Q: What does r2SCAN give for HfCu₄Zn₅ in P4/mmm, #123?
A: The absorption of a small sphere in water (400 to 700 nm) is 26 μm²/μm³ and the absorption of a small sphere in water (700 to 1350 nm) is 1.8 μm²/μm³.

Q: What does r2SCAN give for the 193Ir Mössbauer spectrum of Hf3RhIrCuAl3 in P-6?
A: The isomer shift against Ir metal (Ir) is 1.63 mm/s.